Measurements on unstrained SnSe (Pnma) find a density of 6.179 g/cm³ (273 K).
Q: What does rev-vdW-DF2 give for beta-SnSe (+2% (010) biaxial strain)?
A: The lattice parameter a is 4.347 Å, the b is 11.73 Å, the cell parameter along the c axis is 4.364 Å, the crystal density is 5.902 g/cc, the ⟨d_NN⟩ is 2.726 Å and the shortest Se–neighbor distance in the first coordination shell is 2.726 Å.

Q: What does HSE06@PBE give for Pb2CaI6 [P3m1] (-0.75% biaxial strain in the (0001) plane)?
A: The calculated direct band gap is 2.998 eV.